Calculated properties

Formula	Space group	Theory	Average volume per atom [A^3/atom]
AlNb<sub>2</sub>Mo	Immm, orthorhombic	DFT-PBEsol	16.5